CuZn7 (space group Fm-3m) | SevenNet-0 (machine-learned potential) | average volume per atom 14.3 Å^3/atom
LaAsO3 (space group R3m) | HSE06+BSE (remark: doubtful) | binding energy of the first direct exciton 1.094 eV | lowest optically allowed excitonic transition energy 4.413 eV | RI at 589 nm (incl. excitons) 1.930
TaMo6Cr (space group Cm) | HSE12s | computed E_gap 0.00 eV
CdZn5Se4Te2 (space group P31m), (0001) in-plane biaxial strain of +1.6% | WC | computed E_gap 0.72 eV
AgAuSn (space group F-43m) | DFT-r2SCAN (remark: doubtful: two programs disagree under PBEsol) | refractive index at 193 nm 0.939
Ge3SeTe2 (space group Immm) | AM05 (remark: without LO-TO splitting) | highest phonon wavenumber at q = 0 (without LO–TO splitting) 136 cm^-1
ordered Hg0.5Cd0.5Se0.25Te0.75 (space group P3m1) | DFT-r2SCAN | crystal density 6.641 g cm⁻³ | mean nearest-neighbour distance 2.781 Å | a-axis lattice constant 4.577 Å | length of lattice vector c 14.99 Å | average Cd-site bond length (4 nearest neighbors) 2.828 Å
CsCo2Se2 (space group I4/mmm) | DFT-r2SCAN | computed E_gap 0.00 eV
Sn4SSe6Te (space group P3m1), +4.5% uniaxial strain along [11-20], other dimensions held | DFT (LDA) | average DOS within approximately ±0.4 eV of the Fermi level 0.175 states/eV per atom
Zn2In2GaGe (space group P1), (001) in-plane biaxial strain of -0.8% | PET-MAD-S 1.6 (machine-learned potential) (remark: doubtful) | strain energy 0.713 meV atom⁻¹ | avg. in-plane stress (+ = tension) -0.677 GPa
Rh4NiCu (space group P3m1) | PBEsol+SOC | net spin moment 0.25 μ_B/atom
Co2CuAl3 (space group P4/mmm) | DFT-HSE06 | computed E_gap 0.00 eV